Calculated properties

## vacuum-separated ZrO2 (101) slab containing 6 cation planes and constructed from the non-centrosymmetric orthorhombic structure (space group Pca2_1), polar axis c, bare
r2SCAN on r2SCAN+rVV10 geometries results
remark: not checked against measurements; it may have no barrier to the lower form; only metastable
vacuum level at the polarization's positive face minus that at its negative face: -1.49 eV